Q: What does ωB97M-V/SMD//B3LYP-D4 with no outer waters give for the aqueous [Mo(C$_2$O$_4$)(H$_2$O)$_4$]⁺ ion (octahedral, quartet, ligand bound by 2 carboxyl O; ligand, in any protonation state: oxalate)?
A: The Wiberg bond order from Mo to the ligand's carboxyl O is 0.49, the lowest Wiberg bond order from Mo to water is 0.32 and the highest Wiberg bond order from Mo to water is 0.35.

Task: estimate the ωB97M-V/SMD//B3LYP-D4 with no outer waters result for [Mo(C$_2$H$_4$NO$_2$)(OH)$_3$(H$_2$O)]⁰(aq) (distorted octahedral, triplet, ligand bound by 1 amine N and 1 carboxyl O; ligand, in any protonation state: glycinate).
Answer: Wiberg bond order from Mo to the ligand's carboxyl O 0.47, Wiberg bond order from Mo to the ligand's amine N 0.33, lowest Wiberg bond order from Mo to hydroxide 0.71, highest Wiberg bond order from Mo to hydroxide 0.83 and Wiberg bond order from Mo to water 0.26